First-principles data

| compound | space group | case | method | result |
|---|---|---|---|---|
| K2BaBr4 | #122 | - | the Bethe-Salpeter equation (on r2SCAN's bands) | BSE binding energy of the lowest singlet exciton 0.912 eV; first bright exciton energy above S1 70 meV; energy difference ΔE between the first non-dark singlet state and the lowest singlet state 0.000 meV; ΔEST 109.3 meV |
| ScOBr | Pmmn | - | the Bethe-Salpeter equation (on r2SCAN's bands) | BSE binding energy of the lowest singlet exciton 0.742 eV; first bright exciton energy above S1 5 meV; total oscillator strength of the first bright excitonic transition 2.41 per nm³; oscillator strength of the first bright exciton along its strongest polarization direction 7.2 per nm³; ΔEST 93.8 meV |
| cotunnite-type calcium dihydride | #62 | - | the Bethe-Salpeter equation (on r2SCAN's bands) | BSE binding energy of the lowest singlet exciton 0.765 eV; first bright exciton energy above S1 0.000 meV; energy difference ΔE between the first non-dark singlet state and the lowest singlet state 0.000 meV; total oscillator strength of the first bright excitonic transition 8.00 per nm³; oscillator strength of the first bright exciton along its strongest polarization direction 24.0 per nm³; ΔEST 178.0 meV |
| calcium silicon nitride | #33 | gap: G0W0 | the Bethe-Salpeter equation (on r2SCAN's bands) | BSE binding energy of the lowest singlet exciton 0.601 eV; first bright exciton energy above S1 203 meV; energy difference ΔE between the first non-dark singlet state and the lowest singlet state 0.000 meV; total oscillator strength of the first bright excitonic transition 0.30 per nm³; oscillator strength of the first bright exciton along its strongest polarization direction 0.9 per nm³; ΔEST 67.1 meV |
| antimony(III) oxide fluoride | #146 | - | the Bethe-Salpeter equation (on r2SCAN's bands) | BSE binding energy of the lowest singlet exciton 0.694 eV; first bright exciton energy above S1 0.000 meV; total oscillator strength of the first bright excitonic transition 3.95 per nm³; oscillator strength of the first bright exciton along its strongest polarization direction 5.9 per nm³; ΔEST 639.5 meV |
| calcium dihydroxide | #164 | - | the Bethe-Salpeter equation (on r2SCAN's bands) | BSE binding energy of the lowest singlet exciton 0.940 eV; first bright exciton energy above S1 0.000 meV; energy difference ΔE between the first non-dark singlet state and the lowest singlet state 0.000 meV; total oscillator strength of the first bright excitonic transition 5.40 per nm³; oscillator strength of the first bright exciton along its strongest polarization direction 8.1 per nm³; ΔEST 196.8 meV |
| Rb2CuIrF6 | #225 | - | the Bethe-Salpeter equation (on r2SCAN's bands) | BSE binding energy of the lowest singlet exciton 0.582 eV; first bright exciton energy above S1 203 meV; total oscillator strength of the first bright excitonic transition 5.34 per nm³; ΔEST 430.2 meV |
| Cs2TiSe3 | #63 | - | the Bethe-Salpeter equation (on r2SCAN's bands) | BSE binding energy of the lowest singlet exciton 0.520 eV; first bright exciton energy above S1 27 meV; energy difference ΔE between the first non-dark singlet state and the lowest singlet state 27 meV; total oscillator strength of the first bright excitonic transition 1.11 per nm³; oscillator strength of the first bright exciton along its strongest polarization direction 3.3 per nm³ |